{"compound": "CaFe2Si2N", "space_group": "I4/mmm", "method": "MS-PBEl", "E_f [eV atom⁻¹]": -0.53}
{"compound": "Ga4PAs2Sb", "space_group": "Amm2", "method": "rev-vdW-DF2", "mean atomic volume [Å^3/atom]": 24.1}
{"compound": "rubidium scandium chloride Rb2ScCl5", "space_group": "P4/mmm, No. 123", "method": "PBEsol", "K_0 [GPa]": 13}
{"compound": "BeZn3Se3Te", "space_group": "Pmm2, No. 25", "method": "PBEsol", "mean atomic volume [Å^3/atom]": 22.2}
{"compound": "rhombohedral graphite (carbon)", "space_group": "R-3m, No. 166", "system": "at 4.5 GPa", "method": "LDA", "remark": "doubtful: the k-mesh, or the interpolation on it, may be too coarse; without LO-TO splitting", "highest optical phonon frequency at Γ [cm⁻¹]": 1646, "expt.": "C (diamond, Fd-3m) at ambient pressure: highest zone-centre phonon = 1332 cm⁻¹ (single crystal, T2g, Raman)"}
{"compound": "TaNbCu3Ag3 intermetallic", "space_group": "P4mm, No. 99", "method": "PBEsol", "E_f [eV atom⁻¹]": 0.24}
{"compound": "LaScIn intermetallic", "space_group": "P4/nmm, No. 129", "method": "PET-OMAD-S (machine-learned potential)", "remark": "without LO-TO splitting", "highest optical phonon frequency at Γ [cm⁻¹]": 198}
{"compound": "Ga4NSb2As", "space_group": "I-42m, No. 121", "method": "MS-B86bl", "E_f [eV atom⁻¹]": -0.02}